First-principles data

Cs1 F6 Np1 Rb2 (C2/m, #12) by DFT (r2SCAN) -> energy separation to the next valence band of the same spin 0.17 eV
C1 Ge1 Hf3 N1 (P-3m1, #164) by DFT (r2SCAN) -> D(EF) 0.27 per eV per atom
Ga2 O7 Sb2 Sr1 (R32, #155) by DFT (r2SCAN) -> band gap pressure coefficient -39.9 meV/GPa, computed volume deformation potential of the band gap aV 2.31 eV, computed derivative of the smallest direct gap with respect to ln V 1.28 eV, K 57.9 GPa
Ag3RhF8 (C222) by DFT (r2SCAN) -> principal component of the electric field gradient at the rhodium site -2.75 ×10²¹ V/m², Rh quadrupolar asymmetry parameter ηQ 0.86
Cs1 F7 Gd2 (Cmmm, #65) by DFT (r2SCAN) -> volume 18.6 Å³ per atom
MgPtGa2 (Cmcm) by DFT (r2SCAN) -> imaginary part of the dielectric constant due to interband transitions at 3 eV 14, imaginary part of the dielectric constant due to interband transitions at 5 eV 6.5
As1 O3 Rb3 (P213, #198) by DFT (r2SCAN) -> average Bader volume of Rb 26.7 Å3, average Bader volume of As 23.0 Å3, average Bader volume of O 17.7 Å3
Ag2 O7 P2 Zn1 (P42/mnm, #136) by r2SCAN + SOC -> VB spin splitting 0.00 meV, k-linear spin-splitting coefficient of the valence band 0.00 eV Å, spin splitting of the conduction band 0.00 meV, conduction-band spin-splitting coefficient α 0.00 eV Å
Al3 Ba2 Ga4 Zn1 (P-4m2, #115) by DFT (r2SCAN) -> per-atom electron population of the occupied Ga(4p) states 2.6, centre of gravity of the occupied Ga 4p states with respect to the Fermi energy -2.60 eV, per-atom electron population of the occupied Al(3p) states 2.3, centre of gravity of the occupied Al 3p states with respect to the Fermi energy -3.19 eV
Cs2TaBr2Cl4 (I4/mmm) by r2SCAN+rVV10 shifted to the HSE06 gap -> computed onset energy in excess of the band gap Eg 0.41 eV, photon energy at which the direct absorption coefficient reaches 10 μm⁻¹ 1.59 eV, direct optical absorption coefficient α at λ = 589 nm 0.00 per μm, ideal PCE at 0.5 μm absorber thickness (direct transitions only) 7.5 %
Bi1 Sn4 Te3 (I4/mmm, #139) by r2SCAN+rVV10 -> principal component of the electric field gradient at the bismuth site -25.8 ×10²¹ V/m², Bi quadrupolar asymmetry parameter ηQ 0.00, magnitude of the Bi quadrupole coupling constant 263 MHz, frequency of the uppermost Bi NQR line 43.9 MHz
Co2 K5 O4 (P-1, #2) by DFT (r2SCAN) -> nearest-neighbour Co–O distance 1.75 Å, nearest-neighbour K–O distance 2.65 Å